| formula | system | theory | remark | result |
|---|---|---|---|---|
| the aqueous cleavage of the Si-Ge bond of SiF3-GeH3 (a cluster model of SiGe) by F⁻ | 3 further explicit waters, etchant at 1 mol/L, associative path | ωB97M-V/SMD//B3LYP-D4 | this method missed its lab check | ΔG$_{RC}$ relative to isolated reactants (T = 25 °C) 37.9 kJ mol⁻¹; G$_{rel}$ of the 1st intermediate (adduct, T = 25 °C, referenced to separated reactants) -22.6 kJ mol⁻¹; Gibbs free energy of TS2 (Si–O bond formation) relative to the separated reactants at 25 °C -3.8 kJ mol⁻¹; free energy of intermediate 2 (an adduct) with respect to the isolated reactants at 25 °C -13.5 kJ mol⁻¹; Gibbs energy ΔG of the Si–Ge bond-breaking transition state TS3 at 25 °C referenced to infinitely separated reactants 28.7 kJ mol⁻¹; Gibbs free energy of intermediate 3 (bond cleaved, new group on the central atom) relative to the separated reactants at 25 °C 6.6 kJ mol⁻¹ |
| the aqueous cleavage of the Si-O bond of Si(CH3)(OH)2-OH (a cluster model of a low-k organosilicate) by HF with H3O⁺ | 3 further explicit waters, etchant at 1 mol/L, its parts already together, associative path | ωB97M-V/C-PCM//B3LYP-D4 | this method missed its lab check | ΔG$_{RC}$ relative to isolated reactants (T = 25 °C) 21.1 kJ mol⁻¹; Gibbs free energy of the first transition state (Si-F bond formation and 3 H transfers) relative to the separated reactants at 25 °C 68.6 kJ mol⁻¹; G$_{rel}$ of the 1st intermediate (adduct, T = 25 °C, referenced to separated reactants) 20.1 kJ mol⁻¹; free energy of intermediate 2 (an adduct) with respect to the isolated reactants at 25 °C 19.5 kJ mol⁻¹; relative free energy of the product complex (PC) at 25 °C, with the sum of the isolated reactants set to zero -11.5 kJ mol⁻¹ |
| aqueous GeH$_2$(SiH$_3$)-OH + HF$_2$⁻ reaction (Ge–O cleavage, SiGe cluster model) | extra explicit waters: 3, etchant: 1 M, mechanism: associative | ωB97M-V/C-PCM//B3LYP-D4 | this method missed its lab check | ΔG$_{RC}$ relative to isolated reactants (T = 25 °C) 23.6 kJ mol⁻¹; G$_{rel}$ of the 1st intermediate (adduct, T = 25 °C, referenced to separated reactants) 34.1 kJ mol⁻¹; relative Gibbs energy of TS2 (2 H transfers, 25 °C, separated reactants = 0) 50.3 kJ mol⁻¹; free energy of intermediate 2 (an adduct) with respect to the isolated reactants at 25 °C 23.1 kJ mol⁻¹; relative free energy of the product complex (PC) at 25 °C, with the sum of the isolated reactants set to zero 8.6 kJ mol⁻¹ |
| the aqueous cleavage of the Si-O bond of Si(OSiH3)3-OH (a cluster model of SiO2) by HO2⁻ (keeping its O-O bond) | 3 further explicit waters, etchant at 1 mol/L, associative path | ωB97M-V/C-PCM//B3LYP-D4 | this method missed its lab check | ΔG$_{RC}$ relative to isolated reactants (T = 25 °C) -20.8 kJ mol⁻¹; relative Gibbs energy of TS1 (Si-O formation, 25 °C, separated reactants taken as zero) 14.0 kJ mol⁻¹; Gibbs free energy of the intermediate (adduct) relative to the separated reactants at 25 °C -7.3 kJ mol⁻¹; ΔG$_{TS2}$ (Si-O breaking + H transfer, T = 25 °C, relative to the free reactants) 51.3 kJ mol⁻¹; relative free energy of the product complex (PC) at 25 °C, with the sum of the isolated reactants set to zero -2.7 kJ mol⁻¹ |
| the aqueous cleavage of the Si-N bond of Si(CH3)3-NHSiH3 (a cluster model of SiCN) by water | 3 further explicit waters, in pure water, direct path with no adduct | ωB97M-V/C-PCM//B3LYP-D4 | this method missed its lab check | ΔG$_{RC}$ relative to isolated reactants (T = 25 °C) 24.8 kJ mol⁻¹; Gibbs energy of activation Δ‡G at 25 °C referenced to the separated reactants (Si–O bond making, Si–N bond breaking, hydrogen transfer) 134.1 kJ mol⁻¹; relative free energy of the product complex (PC) at 25 °C, with the sum of the isolated reactants set to zero -10.9 kJ mol⁻¹ |
| water-induced Si–Ge bond scission in aqueous Si(GeH$_3$)(OH)$_2$-GeH$_3$ (a molecular model of SiGe) | associative pathway in pure water, 3 extra explicit H2O | LC-ωPBE-D3(BJ)/SMD//B3LYP-D4 | this method missed its lab check | ΔG$_{RC}$ relative to isolated reactants (T = 25 °C) 10.3 kJ mol⁻¹; G$_{rel}$ of the 1st intermediate (adduct, T = 25 °C, referenced to separated reactants) 82.4 kJ mol⁻¹; G(TS2) − G(separated reactants) for the Si–Ge bond-breaking step at 25 °C 92.3 kJ mol⁻¹; ΔG(IM2) relative to isolated reactants (bond cleaved, new group on central atom, T = 25 °C) 71.2 kJ mol⁻¹; relative free energy of the product complex (PC) at 25 °C, with the sum of the isolated reactants set to zero -70.6 kJ mol⁻¹ |
| acid hydrolysis of the Si–C bond in Si(OH)$_3$-CH(SiH$_3$)$_2$ (a cluster model of SiC or SiCO) by H$_3$O⁺ in aqueous solution | 3 additional explicit water molecules, 1 M etchant, dissociative pathway | r2SCAN-D4/SMD//B3LYP-D4 | this method missed its lab check; probably too high, as the hydronium must stay beside the bond | ΔG$_{RC}$ relative to isolated reactants (T = 25 °C) 22.6 kJ mol⁻¹; ΔG‡ of the first step (H transfer) measured from the separated reactants at 25 °C 161.4 kJ mol⁻¹; free energy of INT1 (bond still intact) relative to isolated reactants at 25 °C 144.6 kJ mol⁻¹; Gibbs energy of the second transition state relative to the separated reactants (Si-C breaks, 25 °C) 151.1 kJ/mol; G(INT2) − G(separated reactants) at 25 °C (bond cleaved, no new bond in its place) 109.5 kJ mol⁻¹; relative free energy of the product complex (PC) at 25 °C, with the sum of the isolated reactants set to zero -47.7 kJ mol⁻¹ |
| aqueous cleavage of the Si-O bond of Si(OH)2-O in the ring Si(OH)2O(Si(OH)2O)2 (a cluster model of strained SiO2) by acid hydrolysis with H3O⁺ | extra explicit waters: 3, etchant: 1 M, mechanism: associative | LC-ωPBE-D3(BJ)/SMD//B3LYP-D4 | this method missed its lab check; probably too high, as the hydronium must stay beside the bond | ΔG$_{RC}$ relative to isolated reactants (T = 25 °C) 25.5 kJ mol⁻¹; relative Gibbs energy of TS1 (Si-O formation, 25 °C, separated reactants taken as zero) 77.0 kJ mol⁻¹; G$_{rel}$ of the 1st intermediate (adduct, T = 25 °C, referenced to separated reactants) 67.3 kJ mol⁻¹; TS2 free energy referenced to the free reactants (H-transfer step, T = 25 °C) 86.1 kJ mol⁻¹; free energy of intermediate 2 (an adduct) with respect to the isolated reactants at 25 °C 88.8 kJ mol⁻¹; G$_{rel}$ of the 3rd TS (Si–O bond scission with H transfer, T = 25 °C, zero at isolated reactants) 94.5 kJ mol⁻¹ |